DFT results

r2SCAN+rVV10 run on LaSn2Sb2 (Cmcm, #63) finished: mean net atomic charge of La from Bader analysis = 1.49 e, mean net atomic charge of Sn from Bader analysis = 0.05 e, mean net atomic charge of Sb from Bader analysis = -0.80 e
r2SCAN meta-GGA run on 12H-Na2Ba6Ru2V2O17 finished: valence-band hole effective mass within the ab plane = 8.5 m_0
r2SCAN meta-GGA run on BaMoO4 (C2/m, #12) finished: average Bader volume of Ba = 25.1 Å^3, average Bader volume of Mo = 11.6 Å^3, average Bader volume of O = 18.8 Å^3
r2SCAN+rVV10 run on PdGeS3 (Cmc21) finished: average volume per atom = 21 Å³/atom